[r2SCAN+SOC] Pd4Sb4Sr3 [Immm], neutral Pd self-interstitial, 33-atom supercell: mean density of states in a window of roughly ±0.4 eV centred on E_F = 0.418 states/eV per atom
[HSE06] MoS2Te2Zr [P3m1], neutral S vacancy (next to 3 Zr), 24-atom supercell: mean density of states in a window of roughly ±0.4 eV centred on E_F = 0.205 states/eV per atom
[PBEsol] Cu2GaMnSe4 [I-42m], neutral Cu-on-Mn antisite, 32-atom supercell: mean density of states in a window of roughly ±0.4 eV centred on E_F = 0.439 states/eV per atom, spin polarization ratio near the Fermi energy = 35.73 %, net spin magnetisation per cell = 11.05 μB, maximum atom-resolved spin moment = 3.825 μB
[PBEsol] RhY6Zn [C2/m], Ga dopant on a Zn site, substitution level 1/4: mean density of states in a window of roughly ±0.4 eV centred on E_F = 1.242 states/eV per atom
[r2SCAN] CuRu2Ti3 [P4/mmm], neutral Ti-on-Ru antisite, 24-atom supercell: mean density of states in a window of roughly ±0.4 eV centred on E_F = 0.859 states/eV per atom
[r2SCAN+D3(BJ)] HfS2Te2W [Cm]: mean density of states in a window of roughly ±0.4 eV centred on E_F = 0.365 states/eV per atom
[r2SCAN] Co3Ta [P63/mmc], Ni dopant on a Co site, substitution level 1/18 (remark: doubtful: the average over energy may be far from the value at the Fermi level itself, and can even change the other way): mean density of states in a window of roughly ±0.4 eV centred on E_F = 0.861 states/eV per atom
[LDA] Hf4InMgN2 [P-6m2], neutral Hf-on-In antisite, 32-atom supercell: mean density of states in a window of roughly ±0.4 eV centred on E_F = 0.544 states/eV per atom
[PBEsol] Co3CuNi4 [P4mm], Pt dopant on a Ni site (next to 4 Cu and 8 Ni), 12.5% Pt doping: mean density of states in a window of roughly ±0.4 eV centred on E_F = 1.197 states/eV per atom, spin polarization ratio near the Fermi energy = -56.71 %, net spin magnetisation per cell = 13.95 μB, maximum atom-resolved spin moment = 1.714 μB
[LDA] A15 AlMo3 [Pm-3n]: mean density of states in a window of roughly ±0.4 eV centred on E_F = 0.442 states/eV per atom
[r2SCAN+rVV10] Fe2Pt9Zn [P4/mmm], neutral Pt vacancy (site 1 of 4), 48-atom supercell: mean density of states in a window of roughly ±0.4 eV centred on E_F = 0.678 states/eV per atom, spin polarization ratio near the Fermi energy = -5.93 %, net spin magnetisation per cell = 37.46 μB, maximum atom-resolved spin moment = 3.581 μB
[PBEsol] CaFeGe2Ir [I-4m2], Sc dopant on a Ca site, substitution level 1/5 (remark: doubtful): mean density of states in a window of roughly ±0.4 eV centred on E_F = 0.711 states/eV per atom, spin polarization ratio near the Fermi energy = -11.62 %, net spin magnetisation per cell = 0.487 μB, maximum atom-resolved spin moment = 1.716 μB
[HSE06] Mo2ReS8Sn [Imm2]: mean density of states in a window of roughly ±0.4 eV centred on E_F = 0.056 states/eV per atom
[vdW-DF2] Co2Si2Zr [I4/mmm], Ga dopant on a Co site, substitution level 1/10: mean density of states in a window of roughly ±0.4 eV centred on E_F = 0.593 states/eV per atom
[PBEsol] CuMn2Se4 [I41/amd], Pt substituting for Mn, 1 in 8: mean density of states in a window of roughly ±0.4 eV centred on E_F = 0.597 states/eV per atom, spin polarization ratio near the Fermi energy = -36.47 %, net spin magnetisation per cell = 17.33 μB, maximum atom-resolved spin moment = 2.564 μB
[PBEsol] As2FeHf6 [P-62m]: mean density of states in a window of roughly ±0.4 eV centred on E_F = 0.785 states/eV per atom, modulus of rigidity (Hill average) = 82.45 GPa, modulus of elasticity (Hill average) = 208.4 GPa, C11 = 247.8 GPa, C12 = 107.0 GPa, C44 = 101.8 GPa